DFT results

formula	space group	functional	remark	V$_2$O$_5$–Nb$_2$O$_5$ mixing energy (P21/m endmembers as reference) [meV/atom]
V$_3$NbO$_{10}$	Pm, monoclinic	SCAN+rVV10	doubtful: the cell and its end members may not have kept one structure	15.02
VNb$_3$O$_{10}$	Pm, monoclinic	HSE06+D3(BJ)	doubtful: it includes the strain energy of another functional's geometry	31.16
VNbO$_5$	P2$_1$/m, monoclinic	r²SCAN+D3(BJ)-ATM	-	36.43